Calculated properties

Within RPBE on rescaled r2SCAN geometries, a free-standing 1.05 nm diameter [110] nanowire of PtAl2 (Fm-3m) (21 atoms per repeat, as Al14Pt7, 300 K, current along the wire) (remark: not checked against measurements; partly reconstructed from the ideal cut) is found to have a ballistic quantum conductance at ΔEF = -0.2 eV of 6.09 G₀, a ballistic quantum conductance at ΔEF = -0.1 eV of 6.07 G₀, a ballistic quantum conductance at ΔEF = +0.1 eV of 6.54 G₀ and a ballistic quantum conductance at ΔEF = +0.2 eV of 5.05 G₀.

Within r2SCAN+rVV10 on rev-vdW-DF2 geometries, an ordered monolayer of the thiol C4H10S (R-SH → RS* + ½ H2, R = butyl) on bare β-Mo2N(001) (3.69 molecules per nm², 2 per cell) (remark: not checked against measurements; r2SCAN+rVV10's magnetism here may be an artefact) is found to have a work function of the unfunctionalized surface of 3.80 eV.

Within r2SCAN + a Boltzmann size-effect model, Pd2In (Pnma, #62) ((101) top surface, current along [010], single crystal with fully diffuse surfaces) (remark: not checked against measurements; its bulk resistivity comes from a calculation that missed its lab check) is found to have a 295 K resistivity of a square nanowire, 5 nm × 5 nm cross-section of 28.1 μΩ cm, a 295 K resistivity of a square nanowire, 10 nm × 10 nm cross-section of 18.9 μΩ cm and a 295 K resistivity of a square nanowire, 20 nm × 20 nm cross-section of 14.3 μΩ cm.

An In atom (bonded to 6 O at 2.08 to 2.47 Å) in non-crystalline In-Ga oxide of metal composition In:Ga = 2:1 (defect-free, quenched sample 4) was studied in r²SCAN (remark: such values missed their lab check, which had only other elements; a learned potential made the glass; the sign means little, as η is near 1), where its ¹¹⁵In quadrupolar coupling constant C_Q equals 276 MHz and its electric-field-gradient (EFG) asymmetry η equals 0.92.

Within optB88-vdW on rev-vdW-DF2 geometries, an ordered monolayer of the phosphonic acid C11H25O4P (R-PO(OH)2 → RPO3H* + ½ H2, R = 11-hydroxyundecyl) on (111) face of bare gold (remark: this kind of calculation missed its lab check; without the herringbone reconstruction) is found to have a packing density with the lowest energy per molecule among 3.43, 3.92 and 4.58 of 4.58 molecules/nm².

The band of the bend of NH bonded to three Mo (2 modes per cell) at the reacting site after the step NH2* → NH* + H* (earlier: NH2 is adsorbed alone) on clean (110) surface of molybdenum (1.1 nm² cell) was studied in r2SCAN+rVV10 (remark: not checked against measurements; the product may have lower forms), where its out-of-plane IR intensity per cell equals 0.4 km/mol.

Al on Sn's site in free-standing monolayer SnO was studied in HSE06 (remark: a lower bound, as the guest's own compounds aren't counted; not checked against measurements), where its formation energy at q = 0 under tin-rich conditions with face-centered cubic aluminum as the Al source equals -1.49 eV and its formation energy at q = 0 under oxygen-rich conditions with face-centered cubic aluminum as the Al source equals -3.85 eV.

Within TASK, Ge on Si's site near the interface of HfO2/SiO2 on Si(001) (0.7 Å into the amorphous SiO2 from interface 2, the first interface of SiO2 with HfO2, at a site bonded to 4 O) (remark: one site in one model; shallow levels aren't counted; includes a wider rearrangement of the stack) is found to have a charge state stable for all Fermi levels in the Si band gap of -2 e.

Within HISS, the Zn_{Si} defect in 3C-SiC (F-43m, #216) (net spin 2 μB at charge 0 and 1 μB at charge -1) (remark: such values missed their lab check) is found to have a vertical emission energy for radiative electron capture at charge state 0 of 1.29 eV, a vertical defect-to-conduction-band transition energy, initial charge -1 of 2.13 eV, an Eem for hole capture at q = -1 (vertical, if radiative) of 0.62 eV and a vertical valence-band-to-defect transition energy, initial charge 0 of 1.46 eV.

A Ga atom (neighbours O at 1.83, 1.87, 1.90 and 1.99 Å; nearest metal Ga at 2.92 Å; 2.13 Å from the defect) at an O vacancy (charge +1; the missing O was bonded to 3 Ga; nearest metals Ga at 1.9 Å, Ga at 2.1 Å, Ga at 2.9 Å, Ga at 3.0 Å and Zn at 3.5 Å) in non-crystalline Ga-Zn oxide of metal composition Ga:Zn = 5:1 was studied in HSE06 on r2SCAN geometries (remark: not checked against measurements; a learned potential made the glass; this method's Ga and In couplings were 30 to 70% too small in two measured radicals; the isotropic part lacks core polarization; this form is never the stable one in HSE06), where its Fermi contact term of the ⁶⁹Ga nucleus equals 248 MHz, its ⁶⁹Ga principal HFCC (smallest in magnitude) equals 229 MHz, its ⁶⁹Ga hyperfine coupling Ayy (intermediate-magnitude principal value) equals 231 MHz and its principal value of A(⁶⁹Ga) with the largest magnitude equals 283 MHz.

Within PBEsol on rescaled r2SCAN geometries (VASP), C on As's site at the coherent twin boundary on (111) in BAs (F-43m) (a rotation twin, charge -1, relative to its site in the bulk on the polar fault's lower-energy side) (remark: not checked against measurements; uncertain by about 0.005 eV from the potential step across the fault) is found to have an E_seg (hexagonal stacking, 1.1 Å from the fault midplane toward the cation face) of 0.097 eV, an E_site (cubic stacking, 1.7 Å from the fault midplane toward the anion face) of 0.032 eV and an E_site at d = 3.8 Å from the fault center (cation-face side, cubic layer) of 0.015 eV.

The W_{Hf}–Sc_{Hf} complex in monoclinic HfO2 (in its lowest form at each charge) was studied in HSE06 (remark: not checked against measurements), where its hydrostatic strain-induced shift in formation energy for charge state q = +1 at ΔV/V = -1.5%, with EF at the valence band maximum equals -120 meV, its hydrostatic strain-induced shift in formation energy for charge state q = +1 at ΔV/V = +1.5%, with EF at the valence band maximum equals 94 meV, its strain-induced shift in formation energy under -2% in-plane biaxial strain on (001), q = +1, EF = E_VBM equals -340 meV, its strain-induced shift in formation energy under +2% in-plane biaxial strain on (001), q = +1, EF = E_VBM equals 190 meV, its formation energy change ΔE_form at the VBM for defect charge +1 (uniaxial stress ∥ [100], -1% strain) equals -66 meV and its formation energy change ΔE_form at the VBM for defect charge +1 (uniaxial stress ∥ [100], +1% strain) equals 63 meV.

The etch step (*N)2(*NH)SiF + HF(g) → (*N)2SiF2···*NH2 (HF adding across the Si-N back bond (to *NH), with a neighbouring group of the surface as the proton's relay) on β-Si3N4(0001) with 6.0 NH2 and 6.0 NH per nm² (1.50 nm² cell) was studied in transition-state theory on ωB97M-V//r2SCAN+rVV10 with a CCSD(T) cluster correction (remark: r2SCAN+rVV10 missed its lab check on barriers; a higher saddle may lie on the way; other bonds change too), where its log10 of the gas-surface reaction rate per open site in s⁻¹ at 1 Torr and 250 °C, gas phase as the initial state equals -6.5, its log10 of the gas-surface reaction rate per open site in s⁻¹ at 1 Torr and 600 °C, gas phase as the initial state equals -3.2, its log10 of the surface reaction rate constant in s⁻¹ at 25 °C, from the adsorbed state equals -13.0, its log10 of the surface reaction rate constant in s⁻¹ at 250 °C, from the adsorbed state equals -2.3 and its log10 of the surface reaction rate constant in s⁻¹ at 600 °C, from the adsorbed state equals 3.4.

Within HSE06, Al on Si's site next to Se on Si's site in diamond cubic Si (Fd-3m) (charge 0, spin 1/2, about C3v symmetry, nucleus: Si with 4 Si at 2.35 to 2.36 Å, 5.83 Å from the atom with the most spin, mean of 3 alike) (remark: probably depends on the cell's size; the isotropic part lacks core polarization) is found to have a ²⁹Si isotropic hf coupling (Axx + Ayy + Azz)/3 of -16.2 MHz and a silicon-29 dipolar hyperfine coupling constant (A∥ − A_iso)/2 of -0.28 MHz.

Within RPBE//rev-vdW-DF2, the reaction CH3OH* → CH3O* + H* on Ir(111) precovered with 1.9 hfac per nm² (1.61 nm² cell, hfac: hexafluoroacetylacetonate) (remark: the barrier may be too high, as the path starts above the reactants' lowest state; the reactant is unbound in this method, so this means little) is found to have a barrier height from the adsorbed reactant to the transition state of 1.20 eV.

One He atom captured by the Ta monovacancy in TaC (Fm-3m, #225) (He next to 6 C, including the vacancy's formation, He taken from He gas, removed Ta referred to the pure element) was studied in PBEsol on rescaled r2SCAN geometries (remark: not checked against measurements), where its solution energy without ZPE correction equals 5.01 eV and its ΔE_sol (with r2SCAN ZPE correction) equals 5.11 eV.

Within optB88-vdW//rev-vdW-DF2, the reaction Al(CH3)2Cl* → Al(CH3)2* + Cl* on Al-terminated θ-CuAl2(001) precovered with 2.2 hfac per nm² (1.83 nm² cell, hfac: hexafluoroacetylacetonate) (remark: the same calculation in rev-vdW-DF2 missed its lab check on clean surfaces' barriers; the layer rearranges into a lower form than its reference; the layer has a lower arrangement that the search missed; the surface itself rearranges; counts from the reactant's rearranged layer; the top may be too high, as its layer is in a higher form than the reactant's; the search may have missed a lower arrangement of the layer) is found to have a barrier height from the adsorbed reactant to the transition state of 0.54 eV.

The C_{O}–Al_{Zr} complex in monoclinic ZrO2 (P21/c, #14) (charge +2, at a 3-fold site of O, C1 symmetry, atom: the defect's C, with 2 O, 1 Al and 1 Zr as neighbours) was studied in r²SCAN, where its largest wavenumber from the one-atom partial Hessian (rest of the lattice frozen) equals 997 cm-1, its ν̃_E (intermediate-stiffness axis, all other atoms fixed) equals 835 cm-1 and its ν̃_E (softest axis, all other atoms fixed) equals 489 cm-1.

An N atom (bonded to 5 Ti at 1.96 to 2.11 Å; 2.2 Å from the defect's centre; 1.1 Å into the electrode from the electrode's outer plane that the polarization points towards) at a Ti vacancy (2.3 Å into the electrode from the electrode's outer plane that the polarization points towards) in a stack of TiN(111)/o-Hf0.5Zr0.5O2/TiN(111) capacitor with 5.6 excess O atoms/nm² was studied in LAK ΔSCF on r2SCAN geometries (remark: atoms' shifts narrowly missed their lab check; one small model of the interface; the oxide has a head-to-head domain wall), where its N 1s core-level shift relative to the same atom in the defect-free structure equals -0.64 eV.

Within r2SCAN with HSE06 band edges, the Au_{i} defect in ordered Ga0.125Al0.875N (Cm, #8) (an ordered alloy, in the growth that favours it most, with chemical potentials relative to the elements of -0.17 eV for Au) (remark: a lower state may be missing; not checked against measurements) is found to have a formation energy E_f of the defect with charge +1 for a Fermi level at the top of the valence band of 5.80 eV, a formation energy E_f of the defect with charge -3 for a Fermi level at the top of the valence band of 25.56 eV and a defect formation energy at mid-gap of 8.42 eV.

Within BEEF-vdW on rescaled rev-vdW-DF2 geometries, outward diffusion of B at the Mo/Si-terminated tetragonal MoSi2(110) surface (1.9 B atoms/nm², from its most stable site up to 2.15 Å deep to that on the surface) (remark: not checked against measurements; metastable, as a structure with a displaced host atom lies lower; the highest saddle may be that of a move along the surface; the saddle leads to a state with a displaced host atom) is found to have an overall ΔE‡ (no ZPE correction) of 0.20 eV.

Within optB88-vdW on rev-vdW-DF2 geometries, an ordered monolayer of the sulfonic acid C6H6O3S (R-SO3H → RSO3* + H*, R = phenyl, H* on a surface anion) on uncoated RuO2(110) substrate (remark: this kind of calculation missed its lab check; r2SCAN+rVV10's magnetism here may be an artefact; at one density or more, not every molecule is bonded to the surface; at one density or more, without spin, though the layer may be magnetic) is found to have a packing density with the lowest energy per molecule among 2.55, 3.4 and 5.1 of 2.55 molecules/nm².

Ag on Ga's site in CuAu-I ordered InGaAs2 (P-4m2) (an ordered alloy, in its lowest form at each charge) was studied in DD-r2SCAN (remark: the spin is unsure; not checked against measurements), where its relaxation volume of the defect with charge 0 equals 4.7 Å3, its strain derivative of the formation energy in charge state 0 under tensile biaxial strain in the (001) plane equals -131 meV/% and its formation-energy slope versus tensile strain under uniaxial stress along [100] of the tetragonal cell, q = 0 equals -64 meV/%.

Within r2SCAN on r2SCAN+rVV10 geometries, HfS2 (P-3m1) with 2.08% of the S sites occupied by N (6.2×10²⁰ cm⁻³) (bulk layered crystal, periodic array of neutral dopants, at the undoped r2SCAN+rVV10 lattice, no spin-orbit coupling) (remark: not checked against measurements) is found to have a number of valence-band holes per acceptor of 1.

Within r²SCAN, Ti_Ga at the Ga core of the 90° Shockley partial dislocation in GaAs (F-43m, #216) (Burgers vector 1/6⟨112⟩, line along ⟨110⟩, glide plane (111), core structure: glide set, with the double-period reconstruction, one defect per 16.0 Å of line) (remark: this method missed its lab check in Si) is found to have a binding energy to the dislocation in charge state 0 (positive = attractive) of 0.48 eV and a binding energy to the dislocation in charge state +1 (positive = attractive) of 0.61 eV.

Within rev-vdW-DF2, the reaction Ti(cyclo[CCHCHCHCH])(Cp)* → Ti(Cp)* + cyclo[CCHCHCHCH]* on Si/Ti-terminated C54-TiSi2(131) (axes a < b < c) (remark: this method missed its lab check; an adsorbate's ring lies on the surface, and has nearly left its metal; the saddle has no imaginary mode on a rigid slab) is found to have a barrier height from the adsorbed reactant to the transition state of 0.58 eV.

Within rev-vdW-DF2, an ordered monolayer of the thiol C2H6S (R-SH → RS* + H*, R = ethyl, H* on a surface anion) on clean rutile TiO2(110) slab (3.49 molecules per nm², 2 per cell) (remark: this kind of calculation missed its lab check; sensitive to the slab's thickness; such changes were mostly too negative; protons moved, so the layer isn't quite the equation's product) is found to have a ΔΦ (vacuum level shift, no band bending) of -1.29 eV.

Within r2SCAN+rVV10 with HSE06 band edges, Re on Bi's site in BiSbTe3 (P2/m) (an ordered alloy, with the pure elements as reservoirs) (remark: an unsure finite-size correction; not checked against measurements) is found to have a defect formation energy at mid-gap of 2.12 eV and a favoured charge state with the Fermi energy at the middle of the band gap of 1 e.

Within r2SCAN with half a core hole, an O atom (neighbours Ga at 1.80 Å (which has 4 O), Ga at 1.90 Å (5 O), In at 2.18 Å (6 O)) in non-crystalline In-Ga oxide of metal composition In:Ga = 1:5 (defect-free, quenched sample 4, 1 eV broadening, energy scale calibrated to ZnO's measured peak) (remark: such values missed their lab check; a learned potential made the glass) is found to have a rising-edge energy at 0.25 Mb in the O K-edge absorption spectrum of 532.97 eV, a spectral centroid Ec of the oxygen K-edge absorption in the range 528 to 548 eV of 539.07 eV, a X-ray absorption peak energy Ep (O K edge, 1st of 2 peaks) of 535.5 eV and an absorption peak position E_peak at the O K edge (peak 2 of 2) of 542.0 eV.

the H3PO4-induced splitting of the Si–N bond in a water-solvated silicon nitride cluster (Si(OH)3-N(SiH3)2) (3 further explicit waters, etchant at 1 mol/L, associative path) was studied in PBE0-D3(BJ)/SMD//B3LYP-D4 (remark: this method missed its lab check), where its G_rel of the reactant complex (RC) at 25 °C, with the infinitely separated reactants set to zero equals 8.7 kJ/mol.

the gas-phase reaction Ir(hfac)(CO)2 + HI → IrI(CO)2 + Hhfac (Hhfac: hexafluoroacetylacetone (enol), hfac: hexafluoroacetylacetonate) was studied in transition-state theory with Eckart tunneling on r2SCAN-D4//ωB97X-D3(BJ) (remark: the same calculation in ωB97M-V missed its lab check on rates; a far lower saddle may exist), where its log10 k at 100 °C (high-pressure limit, k in cm³ molecule⁻¹ s⁻¹) equals -16.5, its log10 k at 200 °C (high-pressure limit, k in cm³ molecule⁻¹ s⁻¹) equals -15.9, its log10 k at 300 °C (high-pressure limit, k in cm³ molecule⁻¹ s⁻¹) equals -15.6 and its log10 k at 400 °C (high-pressure limit, k in cm³ molecule⁻¹ s⁻¹) equals -15.3.

Within PW6B95-D3(BJ)//ωB97X-D3(BJ), the product complex of the gas-phase abstraction Al(CH3CH(CH3)O)(CH3)2 + O → Al(CH3C(CH3)O)(CH3)2 + OH (triplet) (remark: not checked against measurements) is found to have a relative enthalpy at 298 K (vs. separated reactants) of -268.1 kJ/mol.